transition-state theory on r2SCAN+rVV10 (no better than guessing on published processes) predicts that the initial uptake of trimethylindium with no inhibitor on clean Mo(110) compared with amorphous SiO2 with an OH density of 4.1 nm⁻² (precursor supplied at 10 Pa) (remark: this method missed its lab check on sticking probabilities; first steps on ideal surfaces, not a film's selectivity; one patch of a glass that a learned potential made; the slab has a lower form; this approach missed its lab check on selectivity; uptake on Mo(110) may be too high) has a log10 of the Mo(110)/SiO2 uptake rate ratio at 150 °C of 0.0, a log10 of the Mo(110)/SiO2 uptake rate ratio at 250 °C of 0.1 and a log10 of the Mo(110)/SiO2 uptake rate ratio at 350 °C of 0.4.